Calculated properties

Pb2STe (P4/mmm, tetragonal) was studied in DFT-PBE, where its volume per atom equals 32 Å³ per atom.